Computed values

formula & space group & system & functional & remark & result & experimental value \\
\hline
InIrHfMg & F-43m & - & PBEsol & - & average volume per atom 17.4 Å3/atom & - \\
Al3Cu2ZnZrSc2 & Amm2 & - & r2SCAN & - & density 4.961 g/cm³; average nearest-neighbor distance 2.622 Å; lattice parameter along the a axis 3.958 Å; b lattice parameter 11.60 Å; unit cell dimension c 6.627 Å; mean bond length between the Zn site and its 9 nearest neighbours 2.663 Å & - \\
Ag2Ni3Co & P2/m & - & EAM (force field) & - & G_Hill 38.28 GPa; isotropic Young's modulus in the Voigt–Reuss–Hill (VRH) scheme 104.5 GPa; ν_VRH 0.365; longitudinal sound velocity v_l (polycrystalline) 4.406 km s⁻¹; transverse sound velocity v_t of the polycrystalline aggregate 2.032 km s⁻¹; Debye temperature from elastic constants 286.6 K & - \\
Sc2As & P-62m & - & PET-MAD-S 1.6 (machine-learned potential) & - & heat of formation -1.08 eV/atom & - \\
YAl2 & P6/mmm & +1% biaxial strain in the (0001) plane & HSE06 & - & calculated band gap E_g 0.00 eV & unstrained YAl2 (Fd-3m): band gap = 0 eV (a metal, no gap) \\
AlInO3 & R3m & - & WC & doubtful & harmonic average of the effective mass of holes over crystal directions 1.485 m0 & - \\
GaCuY2 & Fm-3m & - & HISS & - & calculated band gap E_g 0.00 eV & - \\
Li6TePo2 & Immm & - & TASK & - & harmonic average of the effective mass of holes over crystal directions 0.523 m0 & - \\
NbMoZrN3 & P3m1 & - & PBEsol+SOC & - & density of states within about 0.2 eV of the Fermi energy 0.515 states/eV per atom & - \\
BaSnSeTe & Pmm2 & - & optB88-vdW & - & calculated band gap E_g 0.53 eV & - \\
ZnBeTe2 & P3m1 & - & r2SCAN & - & density 5.343 g/cm³; average nearest-neighbor distance 2.507 Å; lattice parameter along the a axis 4.150 Å; unit cell dimension c 6.866 Å; mean bond length between the Be site and its 4 nearest neighbours 2.502 Å & - \\
Ge4S2SeTe & Cm & - & LDA & - & B_0 49 GPa & - \\
Zn5MgSe4Te2 & P3m1 & - & PBEsol & doubtful & mean electronic dielectric constant ε_∞ 7.422; isotropically averaged refractive index n(λ → ∞) 2.724 & - \\
InPbAgS3 & Cm & - & optB88-vdW+U & - & conduction-band effective mass 0.47 m0 & - \\
Zn3BeS2Se2 & Cmm2 & (001) plane strained biaxially by +1% & r2SCAN & - & average volume per atom 19.9 Å3/atom & - \\
Ru4NbTi3 & Pmmm & - & PET-MAD-S 1.6 (machine-learned potential) & - & heat of formation -0.71 eV/atom & - \\
BiAl2SbTe4 & P2/m & - & BEEF-vdW & - & density of states within about 0.2 eV of the Fermi energy 0.415 states/eV per atom & - \\
K2TeS2 & Cmc21 & - & HISS & without LO-TO splitting & highest phonon wavenumber at q = 0 (without LO–TO splitting) 375 cm⁻¹ & - \\
Pd3W & P63/mmc & - & RPA@r²SCAN & - & heat of formation 0.01 eV/atom & - \\
Pd3Pt5 & R-3m & - & EAM (force field) & without LO-TO splitting & highest phonon wavenumber at q = 0 (without LO–TO splitting) 222 cm⁻¹ & - \\
LiNaRb2Br4 & P4mm & - & HSE06 & doubtful: the cell and its end members may not have kept one structure & mixing energy relative to RbLiBr2 and RbNaBr2 in the P4/nmm structure 3.980 meV/atom & - \\
Hf2Si2SeS & P4mm & - & r2SCAN & - & average volume per atom 17.4 Å3/atom & - \\
Al2GaN2P & Cm & (100) plane strained biaxially by -1.2% & PET-OMat-S (machine-learned potential) & - & strain energy per atom 3.363 meV/atom; mean in-plane normal stress in the tension-positive convention -3.382 GPa & - \\
ZrMnCoGe & F-43m & - & r²SCAN+rVV10 & - & average volume per atom 13.4 Å3/atom & - \\